DFT results

compound	space group	case	method	electronic density of states near the Fermi level (within about 0.4 eV) [states/eV per atom]
Pd-Au compound Pd2Au	I4/mmm	Ga at the Au position, substituted fraction x = 1/9	DFT-LDA	1.127